{"compound": "BiBO3", "space_group": "R3m", "method": "r2SCAN meta-GGA", "hole mass (in the ab plane) [m_e]": 1.1, "hole mass (along c) [m_e]": 5.3}
{"compound": "Ca2MnN3", "space_group": "Cmce", "method": "r2SCAN meta-GGA", "hole mass (along a) [m_e]": 1.1, "hole mass (along c) [m_e]": 3.6, "hole mass (along b) [m_e]": 5.4}
{"compound": "WO5P", "space_group": "C2/c", "method": "r2SCAN+U", "hole mass (at 10° from the normal to the bc plane) [m_e]": 2.7, "hole mass (along b) [m_e]": 7.1, "hole mass (at 10° from c) [m_e]": 13}
{"compound": "hannayite ((NH4)2Mg3(HPO4)4·8H2O)", "method": "r2SCAN+rVV10", "hole mass (at 13° from [11−1]) [m_e]": 15, "hole mass (at 10° from [111]) [m_e]": 27}
{"compound": "Ca2MgS3", "space_group": "P-3m1", "method": "r2SCAN meta-GGA", "hole mass (in the ab plane) [m_e]": 1.2, "hole mass (along c) [m_e]": 0.50}
{"compound": "C6H10BF4N3O2", "space_group": "P2_1", "method": "r2SCAN+rVV10", "hole mass (along b) [m_e]": 2.8, "hole mass (at 9° from the normal to the ab plane) [m_e]": 6.4, "hole mass (at 9° from a) [m_e]": 15}
{"compound": "C4H6Ag2F6O7S2", "space_group": "P-1", "method": "r2SCAN+rVV10", "hole mass (at 31° from the normal to the bc plane) [m_e]": 4.6, "hole mass (at 7° from [1−10]) [m_e]": 18}
{"compound": "BiLuO3", "space_group": "Pnma", "method": "r2SCAN meta-GGA", "hole mass (along c) [m_e]": 1.4, "hole mass (along b) [m_e]": 2.1, "hole mass (along a) [m_e]": 2.2}
{"compound": "Sb2OF8", "space_group": "C2/m", "method": "r2SCAN+rVV10", "hole mass (along b) [m_e]": 1.8, "hole mass (along a) [m_e]": 4.0}
{"compound": "Nd2As4O9", "space_group": "P-1", "method": "r2SCAN meta-GGA", "hole mass (at 7° from the normal to the ab plane) [m_e]": 1.0, "hole mass (at 5° from the normal to the ac plane) [m_e]": 5.0, "hole mass (at 4° from a) [m_e]": 5.4}
{"compound": "BiNdBa2O6", "space_group": "C2/m", "method": "r2SCAN meta-GGA", "hole mass (at 9° from a) [m_e]": 1.9, "hole mass (at 9° from the normal to the ab plane) [m_e]": 4.1, "hole mass (along b) [m_e]": 5.7}
{"compound": "Sc2MnRb2Se6", "space_group": "C2/m", "method": "r2SCAN+rVV10", "hole mass (along b) [m_e]": 0.36, "hole mass (along a) [m_e]": 0.42, "hole mass (normal to the ab plane) [m_e]": 17}